Computed values

Calculations on Ru4Co2PdNi in Amm2, #38 with AM05 (remark: doubtful: it includes the strain energy of another functional's geometry) yield a ΔH_f of 0.2 eV atom⁻¹.
With DFT-r2SCAN, we obtain for Pb5Si4C3 in Pm, #6 (at p = 2 GPa) a distance from C to its farthest first-shell neighbor of 1.800 Å and a volume change of -3.502 %.
With DFT-HSE06, we obtain for CaLa2ZrO6 in R3 (on the lattice of CaY2ZrO6) a mean nearest-neighbour distance of 2.131 Å and an average distance from the La site to its 6 nearest neighbors of 2.422 Å.
With PET-OMat-S (machine-learned potential), we obtain for MgHg2Hf3Ti3Ag3 in Cmm2, #35 ([010] axis strained uniaxially by -0.5%) a cell volume per atom of 19 Å3/atom.
Calculations on Pb3SiSe in Imma (on the lattice of Ba3SiSe) with DFT-HSE06 yield a computed energy band gap of 0.0 eV.
With DFT-r2SCAN, we obtain for ScCu4As2 in P42/mnm, #136 (cell parameters taken from ScCu4P2) an electronic DOS in a window of about ±0.4 eV centered on the Fermi energy of 0.282 states/eV per atom.
With SevenNet-0 (machine-learned potential), we obtain for SiF2O3S2 in P3121, #152 (remark: doubtful: it includes the strain energy of another functional's geometry) a ΔH_f of -1.3 eV atom⁻¹.
Calculations on In2Sb2Se3Te3 in P2/m, #10 (cell parameters taken from Bi2Sb2Se3Te3) with r2SCAN+D3(BJ) yield an electronic DOS in a window of about ±0.2 eV centered on the Fermi energy of 0.298 states/eV per atom.
Calculations on Pt5Ga3 in Pbam, #55 ([001] axis strained by -3%, remaining dimensions unchanged) with DFT-r2SCAN yield an electronic DOS in a window of about ±0.4 eV centered on the Fermi energy of 0.262 states/eV per atom and a tension-positive uniaxial stress of -9.639 GPa.
With OFR2, we obtain for CdSnSSe in Pmm2, #25 (at p = 8 GPa) a computed energy band gap of 0.0 eV.
Calculations on Ca4SbAsBr2 in I-4m2, #119 with DFT-PBEsol yield a ΔH_f of -1.5 eV atom⁻¹.
Calculations on TiSSe4O12 in P-1, #2 with DFT-r2SCAN yield a computed energy band gap of 1.9 eV.